Crystal, Space group, Case, Method, Remark, Result
In2Al3As4Sb, Cm, -, r2SCAN-L, doubtful: it includes the strain energy of another functional's geometry, E_form -0.43 eV/atom
Sn3Pb3C4Ge2, Cm, -, r²SCAN, -, "near-Fermi-level density of states (DOS, window half-width ≈ 0.4 eV) 0.124 states/eV per atom; maximum zone-centre vibrational frequency of the computational cell 556.5 cm^-1; mixing energy relative to Pb3C2Ge and Sn3C2Ge in the Imm2 structure 4.836 meV atom⁻¹"
LaPdGaSi, R3m, -, r²SCAN, -, "near-Fermi-level density of states (DOS, window half-width ≈ 0.2 eV) 0.405 states/eV per atom; Fermi velocity averaged over the Fermi surface 5.685 10⁵ m/s; ħω_p (directional average) 4.309 eV; unscreened plasma energy in the basal plane 4.718 eV; ωp ∥ c 3.343 eV; mean ρ0 × λ over crystal directions 16.50 10⁻¹⁶ Ω m²"
LiCu2VSeS3, Cm, -, GGA-PBEsol, -, E_form -0.75 eV/atom
Cd4Zn3S6Se, R3m, "(0001) biaxial strain, ε = -0.5%", SevenNet-l3i5 (machine-learned potential), -, V/N 23.9 Å³ per atom
Bi2OTe2, Cmc2_1, -, r²SCAN, -, CBM effective mass 0.22 m_0
Cr3N2, R-3m, -0.8% uniaxial deformation along [1-100], MACE-MPA-0 (machine-learned potential), -, "E(ε) − E(0) 0.479 meV atom⁻¹; σ (uniaxial, tension positive) -2.177 GPa"
IrAg3, Cmmm, -, HSE06, -, computed band gap Eg 0.00 eV
NaCuF2, R-3m, -, r²SCAN, -, E_form -2.12 eV/atom
TaRhPt, P6_3/mmc, -, PET-OMat-S (machine-learned potential), -, polycrystalline shear modulus in the Voigt-Reuss-Hill approximation 62.06 GPa; modulus of elasticity (Hill average) 171.6 GPa; C11 368.0 GPa; C12 269.2 GPa; C13 122.8 GPa; C33 425.7 GPa
LaAuSn, P6_3mc, "(0001) biaxial strain, ε = -2%", r2SCAN+D3(BJ), "doubtful: the average over energy may be far from the value at the Fermi level itself, and can even change the other way", "near-Fermi-level density of states (DOS, window half-width ≈ 0.2 eV) 0.359 states/eV per atom"
MnCo2Zn4, R-3m, -, GGA-PBEsol, "doubtful: the cells may differ in a second way, such as a distortion that only some of them made, so their differences needn't come from the stated change", lowest zone-center optical phonon frequency (negative if imaginary) 107.7 cm^-1
Ga2BAlN3P, Pm, -, HSE06, without LO-TO splitting, highest-frequency Γ mode without LO–TO splitting 872 cm^-1
Pd5SnGe, P4/mmm, -, HSE06, doubtful: it includes the strain energy of another functional's geometry, E_form -0.71 eV/atom
YHfPt4Ge2, P-6m2, -, GGA-PBEsol, -, C33 272.6 GPa; C44 69.82 GPa; Poisson's ratio (Voigt–Reuss–Hill average) 0.328; longitudinal wave speed cL in a polycrystal 4.312 km s⁻¹; isotropic aggregate VS 2.184 km s⁻¹; ΘD (elastic) 280.7 K
TiTaGaAl, Pmmm, -, GGA-PBEsol, -, lowest zone-center optical phonon frequency (negative if imaginary) 151.1 cm^-1